DFT results

At the DFT-r2SCAN level, KInCl2F2 (Cmcm) shows a net magnetization of 0.00 μB per atom.
At the DFT-r2SCAN level, Sr2PdH4 (I4/mmm) shows a formation enthalpy of -0.63 eV atom⁻¹.